hydrogen interstitial near the heterointerface of an amorphous ZrO2 film on amorphous Al2O3 (2.8 Å into the amorphous ZrO2 from interface 1, bonded to 1 O at charge +1, bonded to 2 Zr at charge -1) was studied in HSE (remark: one site in one model; its depth differs with its charge; this method missed its lab check), where its transition level above valence band of amorphous ZrO2 (+1/-1) equals 3.96 eV, its transition level below conduction band of amorphous ZrO2 (+1/-1) equals 1.11 eV, its transition level above valence band of amorphous Al2O3 (+1/-1) equals 3.99 eV and its transition level below conduction band of amorphous Al2O3 (+1/-1) equals 1.44 eV.

Within HISS, hydrogen interstitial near the heterointerface of an amorphous ZrO2 film on amorphous SiO2 (1.3 Å into the amorphous SiO2 from interface 1, bonded to 1 O at charge +1, bonded to 1 Si at charge -1) (remark: one site in one model; its depth differs with its charge; the same calculation in HSE06 missed its lab check) is found to have a transition level above valence band of amorphous ZrO2 (+1/-1) of 4.37 eV.